r2SCAN+rVV10 gives TlCu2Te3(1 1 1) [Cc, monoclinic] a surface energy per unit area of 0.5 J/m^2.
r2SCAN predicts that Al12Pb(0 0 1) [I4/mmm, tetragonal] has a surface energy per unit area of 0.8 J/m^2.
r2SCAN gives the (001) surface of GdCdIn2 [Cmcm] a surface energy per unit area of 0.8 J/m^2.
r2SCAN predicts that the (10-10) surface of Y2Ni4Ga3 [R-3m] (no spin) has a surface energy per unit area of 1.3 J/m^2.
r2SCAN predicts that Pt8Ge(3 0 1) [I4/mmm, tetragonal] has a surface energy per unit area of 1.5 J/m^2.
r2SCAN predicts that W31Cd(1 1 1) [Fm-3m, cubic] has a surface energy per unit area of 3.5 J/m^2.
r2SCAN predicts that CaNi4B(11-23) [P6/mmm, hexagonal] (spin polarization neglected) has a surface energy per unit area of 2.0 J/m^2.
r2SCAN gives HfMoAl(1 1 2) [Imma, orthorhombic] a surface energy per unit area of 2.3 J/m^2.